Computed values

the Hf_Ta defect 3.3 Å beneath the Si-terminated (10-12) surface of TaSi2 was studied in rev-vdW-DF2, where its height of Hf above the clean surface's top atoms equals -3.26 Å, its displacement of Hf from the lattice site equals 0.04 Å, its distance from Hf to the nearest Si equals 2.65 Å, its distance from Hf to the nearest Ta equals 3.20 Å, its Bader charge of Hf equals 1.22 e and its largest displacement of a host atom equals 0.08 Å.
Hf substituting for one Rh atom 0.7 Å beneath the stepped Rh(211) surface was studied in rev-vdW-DF2, where its height of Hf above the clean surface's top atoms equals -0.53 Å, its displacement of Hf from the lattice site equals 0.18 Å, its distance from Hf to the nearest Rh equals 2.65 Å, its Bader charge of Hf equals 1.53 e and its largest displacement of a host atom equals 0.06 Å.
Within rev-vdW-DF2, Hf in place of one Ta atom 4.6 Å below the Ta(110) surface is found to have a height of Hf above the clean surface's top atoms of -4.56 Å, a displacement of Hf from the lattice site of 0.01 Å, a distance from Hf to the nearest Ta of 2.91 Å, a Bader charge of Hf of 0.78 e and a largest displacement of a host atom of 0.07 Å.
the Hf_Pt defect 1.0 Å beneath the Si-terminated (011) surface of PtSi (indexed with b < a < c) was studied in rev-vdW-DF2, where its height of Hf above the clean surface's top atoms equals -0.40 Å, its displacement of Hf from the lattice site equals 0.59 Å, its distance from Hf to the nearest Si equals 2.58 Å, its distance from Hf to the nearest Pt equals 2.78 Å, its Bader charge of Hf equals 1.43 e and its largest displacement of a host atom equals 0.30 Å.
Within rev-vdW-DF2, Hf in place of one Co atom 3.8 Å below the Si-terminated CoSi2(111) surface (Hf relaxes off the site) (remark: a host atom moved far off its site) is found to have a height of Hf above the clean surface's top atoms of -2.94 Å, a displacement of Hf from the lattice site of 0.84 Å, a distance from Hf to the nearest Si of 2.54 Å, a Bader charge of Hf of 1.24 e and a largest displacement of a host atom of 1.20 Å.
Within rev-vdW-DF2, Hf in place of one W atom 1.2 Å below the Si-terminated tetragonal WSi2(112) surface is found to have a height of Hf above the clean surface's top atoms of -0.92 Å, a displacement of Hf from the lattice site of 0.29 Å, a distance from Hf to the nearest Si of 2.65 Å, a Bader charge of Hf of 1.21 e and a largest displacement of a host atom of 0.26 Å.
Hf_Mo defect 4.6 Å beneath the Si-terminated hexagonal MoSi2(10-11) surface was studied in rev-vdW-DF2, where its height of Hf above the clean surface's top atoms equals -4.52 Å, its displacement of Hf from the lattice site equals 0.05 Å, its distance from Hf to the nearest Si equals 2.59 Å, its distance from Hf to the nearest Mo equals 3.13 Å, its Bader charge of Hf equals 1.17 e and its largest displacement of a host atom equals 0.10 Å.
Hf substituting for one Ru atom in the first layer of the Ru(10-10) surface was studied in rev-vdW-DF2, where its height of Hf above the clean surface's top atoms equals 0.29 Å, its displacement of Hf from the lattice site equals 0.29 Å, its distance from Hf to the nearest Ru equals 2.72 Å, its Bader charge of Hf equals 1.29 e and its largest displacement of a host atom equals 0.09 Å.